Computed values

a single Mn adatom on W(110), with half a layer of O in threefold hollows (2×1), including any reaction with the surface; r2SCAN+rVV10 (remark: this method missed its lab check; it reacts with the surface, and a lower structure may well be missing); single-atom adsorption strength relative to the gas-phase atom (higher = more strongly bound): 2.72 eV
Sb adatom on single-layer 1T-PtSe₂, unreacted with the surface; r2SCAN+rVV10 (remark: this method missed its lab check; the intact adatom is only metastable); single-atom adsorption strength relative to the gas-phase atom (higher = more strongly bound): 0.62 eV
single Fe adatom on clean Ge(100)-p(2×2) with buckled dimers, including any reaction with the surface; HSE06+D3(BJ)//r2SCAN+rVV10 (remark: the same calculation in r2SCAN+rVV10 missed its lab check; may include a change of the surface itself; an atom lies within the surface; it reacts with the surface, and a lower structure may well be missing); single-atom adsorption strength relative to the gas-phase atom (higher = more strongly bound): 3.16 eV
a single Pd adatom on β-Si3N4(10-10) with 4.5 NH2 and 4.5 NH per nm², unreacted with the surface; HSE06+D3(BJ)//r2SCAN+rVV10 (remark: the same calculation in r2SCAN+rVV10 missed its lab check; may include a change of the surface itself); single-atom adsorption strength relative to the gas-phase atom (higher = more strongly bound): 1.59 eV
one Sb adatom on H-terminated Ru(0001) with H in every fcc hollow, unreacted with the surface; PBEsol (remark: the same calculation in r2SCAN+rVV10 missed its lab check; includes the adatoms' reaction with the surface's H); single-atom adsorption strength relative to the gas-phase atom (higher = more strongly bound): 3.71 eV
a single Ag adatom on Rh(111), unreacted with the surface; PBEsol (remark: the same calculation in r2SCAN+rVV10 missed its lab check); single-atom adsorption strength relative to the gas-phase atom (higher = more strongly bound): 2.79 eV
single Zn adatom on uncoated RuO₂(110), unreacted with the surface; RPBE (remark: the same calculation in r2SCAN+rVV10 missed its lab check; the slab's magnetism may be an artefact); single-atom adsorption strength relative to the gas-phase atom (higher = more strongly bound): 0.50 eV
single Nb adatom on α-cristobalite SiO2(101) with 4.9 single silanols per nm², unreacted with the surface; HSE06+D3(BJ)//r2SCAN+rVV10 (remark: the same calculation in r2SCAN+rVV10 missed its lab check; rests on an intact structure that is metastable against reacting with the surface); single-atom adsorption strength relative to the gas-phase atom (higher = more strongly bound): 1.06 eV
a single Zn adatom on monolayer h-BN, unreacted with the surface; rev-vdW-DF2 (remark: the same calculation in r2SCAN+rVV10 missed its lab check); single-atom adsorption strength relative to the gas-phase atom (higher = more strongly bound): 0.12 eV
single Sn adatom on a WS₂ monolayer, unreacted with the surface; rev-vdW-DF2 (remark: the same calculation in r2SCAN+rVV10 missed its lab check; the program warned about an electronic state); single-atom adsorption strength relative to the gas-phase atom (higher = more strongly bound): 1.03 eV
a single Nb adatom on θ-TaN(0001), with a full layer of NH in the places of the next N, unreacted with the surface; PBEsol (remark: the same calculation in r2SCAN+rVV10 missed its lab check; rests on an intact structure that is metastable against reacting with the surface; the program warned about an electronic state; an idealized termination); single-atom adsorption strength relative to the gas-phase atom (higher = more strongly bound): 5.90 eV
In adatom on Pt(111), unreacted with the surface; PBEsol (remark: the same calculation in r2SCAN+rVV10 missed its lab check); single-atom adsorption strength relative to the gas-phase atom (higher = more strongly bound): 4.05 eV
single manganese adatom on the silicon (100)-(2×1) surface with one hydrogen atom bonded to every dimer atom, including any reaction with the surface; PBEsol (remark: the same calculation in r2SCAN+rVV10 missed its lab check; an atom lies within the surface; it reacts with the surface, and a lower structure may well be missing); single-atom adsorption strength relative to the gas-phase atom (higher = more strongly bound): 3.00 eV
Bi adatom on Ag(111), unreacted with the surface; r2SCAN+rVV10 (remark: this method missed its lab check); single-atom adsorption strength relative to the gas-phase atom (higher = more strongly bound): 2.43 eV